First-principles data

Ca2CoIn8 (P4/mmm) / r²SCAN / charge-current spin polarization Pj (majority spin positive): 0.00 % / smallest principal value of the plasma frequency tensor: 2.53 eV / plasma frequency maximized over polarization directions: 4.03 eV / ρλ figure of merit: 23.1 10⁻¹⁶ Ω m² / product of bulk resistivity and mean free path along the most favourable axis: 19.1 10⁻¹⁶ Ω m² / worst-axis ρλ product: 40.5 10⁻¹⁶ Ω m²
PdAuTe4 (P-3m1) / r²SCAN / charge-current spin polarization Pj (majority spin positive): 0.00 % / smallest principal value of the plasma frequency tensor: 6.56 eV / plasma frequency maximized over polarization directions: 6.92 eV / ρλ figure of merit: 9.7 10⁻¹⁶ Ω m² / product of bulk resistivity and mean free path along the most favourable axis: 8.9 10⁻¹⁶ Ω m² / worst-axis ρλ product: 10.2 10⁻¹⁶ Ω m²
Pt5ZnAs (P4/mmm) / r²SCAN / charge-current spin polarization Pj (majority spin positive): 0.00 % / smallest principal value of the plasma frequency tensor: 4.14 eV / plasma frequency maximized over polarization directions: 4.26 eV / ρλ figure of merit: 15.1 10⁻¹⁶ Ω m² / product of bulk resistivity and mean free path along the most favourable axis: 14.7 10⁻¹⁶ Ω m² / worst-axis ρλ product: 15.8 10⁻¹⁶ Ω m²
LiSb4Se7 (P-3m1) / r2SCAN+rVV10 / charge-current spin polarization Pj (majority spin positive): 0.00 % / √⟨v_F²⟩: 3.03 10⁵ m/s / smallest principal value of the plasma frequency tensor: 0.96 eV / ρλ figure of merit: 56.8 10⁻¹⁶ Ω m² / product of bulk resistivity and mean free path along the most favourable axis: 42.3 10⁻¹⁶ Ω m² / worst-axis ρλ product: 180.8 10⁻¹⁶ Ω m²
SrZnGe (P-6m2) / r²SCAN / charge-current spin polarization Pj (majority spin positive): 0.00 % / smallest principal value of the plasma frequency tensor: 1.85 eV / plasma frequency maximized over polarization directions: 3.05 eV / ρλ figure of merit: 35.0 10⁻¹⁶ Ω m² / product of bulk resistivity and mean free path along the most favourable axis: 29.9 10⁻¹⁶ Ω m² / worst-axis ρλ product: 52.8 10⁻¹⁶ Ω m²
Ti2NbO6 (P42/mnm) / r²SCAN / charge-current spin polarization Pj (majority spin positive): 99 % / smallest principal value of the plasma frequency tensor: 2.52 eV / plasma frequency maximized over polarization directions: 2.81 eV / ρλ figure of merit: 22.5 10⁻¹⁶ Ω m² / product of bulk resistivity and mean free path along the most favourable axis: 18.4 10⁻¹⁶ Ω m² / worst-axis ρλ product: 25.3 10⁻¹⁶ Ω m²
ZrTaPt6 (P63/mmc) / r²SCAN / charge-current spin polarization Pj (majority spin positive): 0.00 % / smallest principal value of the plasma frequency tensor: 2.01 eV / plasma frequency maximized over polarization directions: 2.77 eV / ρλ figure of merit: 28.3 10⁻¹⁶ Ω m² / product of bulk resistivity and mean free path along the most favourable axis: 22.7 10⁻¹⁶ Ω m² / worst-axis ρλ product: 56.1 10⁻¹⁶ Ω m²
Sr2Ir2Ge (C2/c) / r²SCAN / charge-current spin polarization Pj (majority spin positive): 0.00 % / smallest principal value of the plasma frequency tensor: 1.11 eV / plasma frequency maximized over polarization directions: 2.55 eV / ρλ figure of merit: 63.7 10⁻¹⁶ Ω m² / product of bulk resistivity and mean free path along the most favourable axis: 33.6 10⁻¹⁶ Ω m² / worst-axis ρλ product: 141.7 10⁻¹⁶ Ω m²
Sr2Ta15O32 (R-3) / r²SCAN / charge-current spin polarization Pj (majority spin positive): 0.00 % / smallest principal value of the plasma frequency tensor: 0.49 eV / plasma frequency maximized over polarization directions: 0.62 eV / ρλ figure of merit: 120.4 10⁻¹⁶ Ω m² / product of bulk resistivity and mean free path along the most favourable axis: 108.1 10⁻¹⁶ Ω m² / worst-axis ρλ product: 155.9 10⁻¹⁶ Ω m²
Zr4PbC3 (R-3m) / r²SCAN / charge-current spin polarization Pj (majority spin positive): 0.00 % / smallest principal value of the plasma frequency tensor: 3.08 eV / plasma frequency maximized over polarization directions: 4.51 eV / ρλ figure of merit: 17.7 10⁻¹⁶ Ω m² / product of bulk resistivity and mean free path along the most favourable axis: 14.6 10⁻¹⁶ Ω m² / worst-axis ρλ product: 31.2 10⁻¹⁶ Ω m²
Pd4Au (Immm) / r²SCAN / charge-current spin polarization Pj (majority spin positive): 20 % / smallest principal value of the plasma frequency tensor: 5.16 eV / plasma frequency maximized over polarization directions: 5.87 eV / ρλ figure of merit: 8.7 10⁻¹⁶ Ω m² / product of bulk resistivity and mean free path along the most favourable axis: 7.1 10⁻¹⁶ Ω m² / worst-axis ρλ product: 10.1 10⁻¹⁶ Ω m²
GeNb5Se8 (C2/m) / r²SCAN / charge-current spin polarization Pj (majority spin positive): 0.00 % / smallest principal value of the plasma frequency tensor: 1.02 eV / plasma frequency maximized over polarization directions: 2.33 eV / ρλ figure of merit: 48.4 10⁻¹⁶ Ω m² / product of bulk resistivity and mean free path along the most favourable axis: 29.4 10⁻¹⁶ Ω m² / worst-axis ρλ product: 113.0 10⁻¹⁶ Ω m²
AlTi4N3 (P63/mmc) / r²SCAN / charge-current spin polarization Pj (majority spin positive): 0.00 % / smallest principal value of the plasma frequency tensor: 1.66 eV / plasma frequency maximized over polarization directions: 1.79 eV / ρλ figure of merit: 53.8 10⁻¹⁶ Ω m² / product of bulk resistivity and mean free path along the most favourable axis: 50.9 10⁻¹⁶ Ω m² / worst-axis ρλ product: 55.4 10⁻¹⁶ Ω m²
Ba2Rh2Sn (Immm) / r2SCAN+rVV10 / charge-current spin polarization Pj (majority spin positive): 0.00 % / √⟨v_F²⟩: 3.48 10⁵ m/s / smallest principal value of the plasma frequency tensor: 1.90 eV / ρλ figure of merit: 16.4 10⁻¹⁶ Ω m² / product of bulk resistivity and mean free path along the most favourable axis: 11.9 10⁻¹⁶ Ω m² / worst-axis ρλ product: 46.5 10⁻¹⁶ Ω m²
Ba2N (dibarium nitride) (R-3m) / r2SCAN+rVV10 / charge-current spin polarization Pj (majority spin positive): 0.00 % / √⟨v_F²⟩: 3.01 10⁵ m/s / smallest principal value of the plasma frequency tensor: 0.74 eV / ρλ figure of merit: 36.7 10⁻¹⁶ Ω m² / product of bulk resistivity and mean free path along the most favourable axis: 26.4 10⁻¹⁶ Ω m² / worst-axis ρλ product: 164.2 10⁻¹⁶ Ω m²
SrInBi (P4/nmm) / r2SCAN+rVV10 / charge-current spin polarization Pj (majority spin positive): 0.00 % / √⟨v_F²⟩: 5.55 10⁵ m/s / smallest principal value of the plasma frequency tensor: 2.93 eV / ρλ figure of merit: 33.8 10⁻¹⁶ Ω m² / product of bulk resistivity and mean free path along the most favourable axis: 32.1 10⁻¹⁶ Ω m² / worst-axis ρλ product: 34.7 10⁻¹⁶ Ω m²
Mg2Ni3Zn (P63/mmc) / r²SCAN / charge-current spin polarization Pj (majority spin positive): 0.00 % / smallest principal value of the plasma frequency tensor: 3.66 eV / plasma frequency maximized over polarization directions: 5.06 eV / ρλ figure of merit: 10.7 10⁻¹⁶ Ω m² / product of bulk resistivity and mean free path along the most favourable axis: 7.6 10⁻¹⁶ Ω m² / worst-axis ρλ product: 13.4 10⁻¹⁶ Ω m²
Pd5ZnP (P4/mmm) / r²SCAN / charge-current spin polarization Pj (majority spin positive): 0.00 % / smallest principal value of the plasma frequency tensor: 4.43 eV / plasma frequency maximized over polarization directions: 5.20 eV / ρλ figure of merit: 15.5 10⁻¹⁶ Ω m² / product of bulk resistivity and mean free path along the most favourable axis: 12.1 10⁻¹⁶ Ω m² / worst-axis ρλ product: 18.0 10⁻¹⁶ Ω m²
rock-salt gallium telluride / r2SCAN+rVV10 / charge-current spin polarization Pj (majority spin positive): 0.00 % / √⟨v_F²⟩: 12.64 10⁵ m/s / smallest principal value of the plasma frequency tensor: 7.77 eV / ρλ figure of merit: 10.3 10⁻¹⁶ Ω m² / product of bulk resistivity and mean free path along the most favourable axis: 10.3 10⁻¹⁶ Ω m² / worst-axis ρλ product: 10.3 10⁻¹⁶ Ω m²
In3Se2 (R-3m) / r²SCAN / charge-current spin polarization Pj (majority spin positive): 0.00 % / smallest principal value of the plasma frequency tensor: 3.51 eV / plasma frequency maximized over polarization directions: 3.66 eV / ρλ figure of merit: 29.5 10⁻¹⁶ Ω m² / product of bulk resistivity and mean free path along the most favourable axis: 28.2 10⁻¹⁶ Ω m² / worst-axis ρλ product: 32.4 10⁻¹⁶ Ω m²
Hf3Zr2N4 (C2/m) / r²SCAN / charge-current spin polarization Pj (majority spin positive): 0.00 % / smallest principal value of the plasma frequency tensor: 3.19 eV / plasma frequency maximized over polarization directions: 3.96 eV / ρλ figure of merit: 18.8 10⁻¹⁶ Ω m² / product of bulk resistivity and mean free path along the most favourable axis: 17.2 10⁻¹⁶ Ω m² / worst-axis ρλ product: 21.7 10⁻¹⁶ Ω m²
V2SiC (P63/mmc) / r²SCAN / charge-current spin polarization Pj (majority spin positive): 0.00 % / smallest principal value of the plasma frequency tensor: 3.34 eV / plasma frequency maximized over polarization directions: 3.56 eV / ρλ figure of merit: 15.8 10⁻¹⁶ Ω m² / product of bulk resistivity and mean free path along the most favourable axis: 15.2 10⁻¹⁶ Ω m² / worst-axis ρλ product: 16.9 10⁻¹⁶ Ω m²
Li2ZnSi (P63/mmc) / r²SCAN / charge-current spin polarization Pj (majority spin positive): 0.00 % / smallest principal value of the plasma frequency tensor: 1.74 eV / plasma frequency maximized over polarization directions: 3.40 eV / ρλ figure of merit: 44.5 10⁻¹⁶ Ω m² / product of bulk resistivity and mean free path along the most favourable axis: 33.2 10⁻¹⁶ Ω m² / worst-axis ρλ product: 138.1 10⁻¹⁶ Ω m²
InTe (Fm-3m) / r2SCAN+rVV10 / charge-current spin polarization Pj (majority spin positive): 0.00 % / √⟨v_F²⟩: 11.09 10⁵ m/s / smallest principal value of the plasma frequency tensor: 6.77 eV / ρλ figure of merit: 12.0 10⁻¹⁶ Ω m² / product of bulk resistivity and mean free path along the most favourable axis: 12.0 10⁻¹⁶ Ω m² / worst-axis ρλ product: 12.0 10⁻¹⁶ Ω m²
Pt2Te3 (R-3m) / r2SCAN+rVV10 / charge-current spin polarization Pj (majority spin positive): 0.00 % / √⟨v_F²⟩: 6.79 10⁵ m/s / smallest principal value of the plasma frequency tensor: 2.33 eV / ρλ figure of merit: 27.0 10⁻¹⁶ Ω m² / product of bulk resistivity and mean free path along the most favourable axis: 21.0 10⁻¹⁶ Ω m² / worst-axis ρλ product: 63.0 10⁻¹⁶ Ω m²
Zr4TlC3 (R-3m) / r²SCAN / charge-current spin polarization Pj (majority spin positive): 0.00 % / smallest principal value of the plasma frequency tensor: 2.64 eV / plasma frequency maximized over polarization directions: 3.60 eV / ρλ figure of merit: 25.3 10⁻¹⁶ Ω m² / product of bulk resistivity and mean free path along the most favourable axis: 21.5 10⁻¹⁶ Ω m² / worst-axis ρλ product: 39.7 10⁻¹⁶ Ω m²
Li3Ag2 (Cmcm) / r2SCAN+rVV10 / charge-current spin polarization Pj (majority spin positive): 0.00 % / √⟨v_F²⟩: 8.05 10⁵ m/s / smallest principal value of the plasma frequency tensor: 5.57 eV / ρλ figure of merit: 12.4 10⁻¹⁶ Ω m² / product of bulk resistivity and mean free path along the most favourable axis: 11.3 10⁻¹⁶ Ω m² / worst-axis ρλ product: 13.8 10⁻¹⁶ Ω m²
SrPdTl2 (Cmcm) / r²SCAN / charge-current spin polarization Pj (majority spin positive): 0.00 % / smallest principal value of the plasma frequency tensor: 3.94 eV / plasma frequency maximized over polarization directions: 4.88 eV / ρλ figure of merit: 16.3 10⁻¹⁶ Ω m² / product of bulk resistivity and mean free path along the most favourable axis: 13.3 10⁻¹⁶ Ω m² / worst-axis ρλ product: 19.5 10⁻¹⁶ Ω m²
TiFeAs (P-62m) / r²SCAN / charge-current spin polarization Pj (majority spin positive): 0.00 % / smallest principal value of the plasma frequency tensor: 1.23 eV / plasma frequency maximized over polarization directions: 2.41 eV / ρλ figure of merit: 32.1 10⁻¹⁶ Ω m² / product of bulk resistivity and mean free path along the most favourable axis: 17.5 10⁻¹⁶ Ω m² / worst-axis ρλ product: 55.0 10⁻¹⁶ Ω m²
ordered Hf0.25Ti0.75 (P63/mmc) / r²SCAN / charge-current spin polarization Pj (majority spin positive): 0.00 % / smallest principal value of the plasma frequency tensor: 3.60 eV / plasma frequency maximized over polarization directions: 3.60 eV / ρλ figure of merit: 13.3 10⁻¹⁶ Ω m² / product of bulk resistivity and mean free path along the most favourable axis: 12.1 10⁻¹⁶ Ω m² / worst-axis ρλ product: 14.1 10⁻¹⁶ Ω m²
rock-salt yttrium arsenide (Fm-3m) / r²SCAN / charge-current spin polarization Pj (majority spin positive): 0.00 % / smallest principal value of the plasma frequency tensor: 1.72 eV / plasma frequency maximized over polarization directions: 1.72 eV / ρλ figure of merit: 102.7 10⁻¹⁶ Ω m² / product of bulk resistivity and mean free path along the most favourable axis: 102.7 10⁻¹⁶ Ω m² / worst-axis ρλ product: 102.7 10⁻¹⁶ Ω m²
Ca3Hg (Pnma) / r²SCAN / charge-current spin polarization Pj (majority spin positive): 82 % / smallest principal value of the plasma frequency tensor: 2.10 eV / plasma frequency maximized over polarization directions: 2.11 eV / ρλ figure of merit: 44.0 10⁻¹⁶ Ω m² / product of bulk resistivity and mean free path along the most favourable axis: 40.9 10⁻¹⁶ Ω m² / worst-axis ρλ product: 46.2 10⁻¹⁶ Ω m²